First-principles data

[r2SCAN+rVV10] clean Ge(001)-(2×1) surface, reaction PH3(g) → PH2* + H* (dissociative adsorption; PH2 goes to the Ge atom and H to the Sn atom) at neighbouring atoms of two dimers in one row (bare Ge and bare Sn), lateral cell area of 2.56 nm²: length of the new P-Ge bond in the product = 2.35 Å, length of the new H-Sn bond in the product = 1.72 Å
[r2SCAN+rVV10] bare Ge(100), with buckled dimers (p(2×2)), reaction PH3 → PH2* + H*, 1.28 nm² cell: length of the new P-Ge bond in the product = 2.35 Å, length of the new H-Ge bond in the product = 1.54 Å